Calculated properties

Q: What does r2SCAN give for cubic lead titanate?
A: The reciprocal of the direction-averaged inverse hole effective mass is 0.448 m_0, the arithmetic mean of the Voigt and Reuss shear moduli is 106.8 GPa, the Young's modulus (Voigt–Reuss–Hill average) is 271.4 GPa, the elastic stiffness constant C11 is 334.1 GPa and the elastic stiffness constant C12 is 128.1 GPa.
When it is measured, the C11 is 234 GPa (cubic paraelectric, 783 K). When PbTiO3 (P4mm) is measured, the Young's modulus is 81 GPa (298 K).